DFT results

DFT-r2SCAN predicts that Pd2Cu5Zn (Pbam) has a nearest-neighbour Cu–Cu distance of 2.57 Å and a shortest Pd–Zn distance of 2.57 Å.
DFT-r2SCAN predicts that Ag2CoSn3Se8 (#166) has a shortest Co–Se distance of 2.51 Å, a shortest Ag–Se distance of 2.59 Å and a shortest Sn–Se distance of 2.72 Å.
DFT-r2SCAN predicts that Cr3Pt5 (#65) has a shortest Cr–Pt distance of 2.69 Å.
DFT-r2SCAN predicts that Sr2H2Po (I4/mmm) has a shortest Sr–H distance of 2.50 Å and a shortest Sr–Po distance of 3.58 Å.
DFT-r2SCAN gives ScPd3Sn (#63) a shortest Pd–Sn distance of 2.72 Å and a shortest Sc–Pd distance of 2.73 Å.
r2SCAN+rVV10 predicts that GdAt3 (#148) has a shortest Gd–At distance of 3.14 Å.
r2SCAN+rVV10 predicts that Rb3Dy2BiTe6 (C2/m) has a shortest Dy–Te distance of 3.10 Å, a shortest Bi–Te distance of 3.15 Å and a shortest Rb–Te distance of 3.59 Å.
DFT-r2SCAN gives Zr4NbAl3 (#140) a nearest-neighbour Al–Al distance of 2.66 Å, a nearest-neighbour Nb–Nb distance of 2.66 Å, a shortest Nb–Al distance of 2.79 Å and a shortest Zr–Al distance of 2.91 Å.
DFT-r2SCAN predicts that CaInF5 (#71) has a shortest In–F distance of 2.04 Å and a shortest Ca–F distance of 2.17 Å.
r2SCAN+U predicts that K2PuF7 (C2/c) has a shortest Pu–F distance of 2.13 Å and a shortest K–F distance of 2.65 Å.
DFT-r2SCAN gives MgZr8 (#139) a nearest-neighbour Zr–Zr distance of 3.12 Å and a shortest Mg–Zr distance of 3.20 Å.
DFT-r2SCAN predicts that LiNbAs2O6 (#5) has a shortest As–O distance of 1.77 Å, a shortest Nb–O distance of 1.90 Å and a shortest Li–O distance of 1.99 Å.